First-principles data

We ran DFT (r2SCAN) on GaAs (F-43m) with Te replacing 3.12% of the As atoms (6.9×10²⁰ cm⁻³) (neutral dopants in a periodic supercell, undoped r2SCAN lattice parameters, without SOC) (remark: not checked against measurements; the sampled k-points may miss some valleys) and found that its EF − EC is 0.725 eV. When a Zn atom (bonded to 4 O; 3.34 Å from the defect) at an O vacancy holding one H (charge +1; as H on metal; the missing O was bonded to 1 In and 2 Zn; nearest metals Zn at 1.9 Å, In at 2.0 Å, Zn at 2.0 Å, In at 3.2 Å and Zn at 3.3 Å) in amorphous In-Zn-O with In:Zn = 1:2 is calculated with DFT (r2SCAN) (remark: not checked against measurements; a learned potential made the glass; without the cell's charged background, about 0.2 eV higher per unit of positive charge; with the core hole its sign may differ), the Zn 1s binding energy shift in the initial-state approximation, relative to the Zn mean in the pristine film is 0.52 eV and the Zn 1s binding energy shift in the initial-state approximation, relative to the same atom without the defect is 0.09 eV.